First-principles data

We ran CCSD(T)//ωB97X-D3(BJ) on the gas-phase protolysis Cu(Me-amd) + HCl → CuCl + HMe-amd (HMe-amd: N,N'-dimethylacetamidine, Me-amd: N,N'-dimethylacetamidinate) (remark: the same calculation in ωB97M-V missed its lab check on transition metals' reaction enthalpies) and found that its reaction enthalpy at 298 K is -59.8 kJ/mol.
When the gas-phase reaction SiMe3(NiPr2) → SiMe3(NHiPr) + propene is calculated with CCSD(T)//PBE0-D3(BJ) (remark: not checked against measurements), the reaction enthalpy at 298 K is 53.1 kJ/mol.
When the gas-phase reaction Sc(N(CH3)2)3 → Sc(N(CH3)2)2 + N(CH3)2 is calculated with ωB97M(2)//PBE0-D3(BJ) (remark: not checked against measurements), the reaction enthalpy at 298 K is 360.5 kJ/mol.
We ran ωB97M-V//ωB97X-D3(BJ) on the gas-phase oxidative addition Rh(C2H4)(acac) + Si2H6 → Rh(C2H4)(SiH3)2(acac) (acac: acetylacetonate) (remark: this method missed its lab check on transition metals' reaction enthalpies; the bond is only partly broken in the product) and found that its reaction enthalpy at 298 K is -184.2 kJ/mol, its Gibbs energy of reaction at 100 °C and 1 bar is -118.4 kJ/mol, its Gibbs energy of reaction at 200 °C and 1 bar is -100.5 kJ/mol, its Gibbs energy of reaction at 300 °C and 1 bar is -82.7 kJ/mol and its Gibbs energy of reaction at 400 °C and 1 bar is -65.1 kJ/mol.
We ran ωB97M-V//ωB97X-D3(BJ) on the gas-phase protolysis Mo(CH2CHCH2)Cp(CO)2 + HCl → MoCpCl(CO)2 + CH3CHCH2 (remark: this method missed its lab check on transition metals' reaction enthalpies) and found that its reaction enthalpy at 298 K is 14.5 kJ/mol, its Gibbs energy of reaction at 100 °C and 1 bar is -7.1 kJ/mol, its Gibbs energy of reaction at 200 °C and 1 bar is -12.5 kJ/mol, its Gibbs energy of reaction at 300 °C and 1 bar is -17.8 kJ/mol and its Gibbs energy of reaction at 400 °C and 1 bar is -22.8 kJ/mol.
When the gas-phase reaction VH4 + NH3 → VH3(NH2) + H2 is calculated with ωB97M(2)//PBE0-D3(BJ) (remark: not checked against measurements), the reaction enthalpy at 298 K is -145.0 kJ/mol.
When the gas-phase reaction NbH3Cp2 → NbH2Cp2 + H is calculated with ωB97M(2)//PBE0-D3(BJ) (remark: not checked against measurements), the reaction enthalpy at 298 K is 259.3 kJ/mol.
When the gas-phase reaction HF + cyclo[OSiH2OSiH2OSiH2OSiH2] → HOSiH2OSiH2OSiH2OSiH2F (second reactant: a molecular model of a siloxane ring of four Si; surface modeled: silica) is calculated with PBE0-D3(BJ)//ωB97X-D3(BJ) (remark: not checked against measurements), the reaction enthalpy at 298 K is -38.9 kJ/mol.
When the gas-phase abstraction SiH2Cl2 + CH3 → SiH2Cl + CH3Cl is calculated with PW6B95-D3(BJ)//ωB97X-D3(BJ), the reaction enthalpy at 298 K is 104.3 kJ/mol.
When the gas-phase reaction Si2H6 → SiH3SiH + H2 is calculated with r2SCAN-D4//PBE0-D3(BJ) (remark: not checked against measurements; the program warned about an electronic state), the reaction enthalpy at 298 K is 247.1 kJ/mol.
When the gas-phase addition MoOF4 + CH3OH → Mo(CH3O)(OH)F4 is calculated with CCSD(T)//ωB97X-D3(BJ) (remark: not checked against measurements), the reaction enthalpy at 298 K is 16.6 kJ/mol.
When the gas-phase reaction Al(dmap)(CH3)2 → Al(CH3)2 + dmap (dmap: 1-dimethylamino-2-propoxide) is calculated with rev-vdW-DF2//PBE0-D3(BJ) (remark: not checked against measurements), the reaction enthalpy at 298 K is 503.6 kJ/mol.
We ran ωB97M-V//PBE0-D3(BJ) on the gas-phase reaction RuCl3 → RuCl2 + Cl (remark: not checked against measurements; spin-orbit coupling is treated only roughly) and found that its reaction enthalpy at 298 K is 228.7 kJ/mol.
When the ligand-exchange channel of the gas-phase TiI4 + SiH3N(CH3)2 reaction leading to Ti(N(CH3)2)I3 + SiH3I is calculated with ωB97M-V//ωB97X-D3(BJ) (remark: not checked against measurements), the reaction enthalpy at 298 K is -15.9 kJ/mol, the Gibbs energy of reaction at 100 °C and 1 bar is -19.9 kJ/mol, the Gibbs energy of reaction at 200 °C and 1 bar is -21.1 kJ/mol, the Gibbs energy of reaction at 300 °C and 1 bar is -22.3 kJ/mol and the Gibbs energy of reaction at 400 °C and 1 bar is -23.6 kJ/mol.
When the gas-phase reaction BiEt3 + NH3 → BiEt2(NH2) + C2H6 is calculated with ωB97M-V//PBE0-D3(BJ) (remark: not checked against measurements), the reaction enthalpy at 298 K is -8.9 kJ/mol, the Gibbs energy of reaction at 298 K and 1 bar is -13 kJ/mol, the Gibbs energy of reaction at 500 K and 1 bar is -17 kJ/mol and the Gibbs energy of reaction at 700 K and 1 bar is -21 kJ/mol.
We ran RPBE//PBE0-D3(BJ) on the gas-phase reaction Al(N(CH3)2)2(iPr-amd) → Al(CH3CH(CH3)NC(CH2)NCH(CH3)CH3)(N(CH3)2) + HN(CH3)2 (iPr-amd: N,N'-diisopropylacetamidinate) (remark: not checked against measurements) and found that its reaction enthalpy at 298 K is 179.6 kJ/mol.